Computed values

According to hybrid DFT (HSE06), Ta2CuPdAl2 (C2/m) has an atomic volume of 15.0 Å3/atom.
According to rVV10, O1-NiO2 (P-3m1) has a calculated minimum direct band gap of 0.931 eV.
According to DFT (PBEsol), Heusler TiCo2Al (+1.2% isotropic strain within the (001) plane) has a calculated energy gap of 0.00 eV.
At the r2SCAN+rVV10 level, Y2Zn2Te (P-6m2, #187) shows an E_form of -0.92 eV/atom.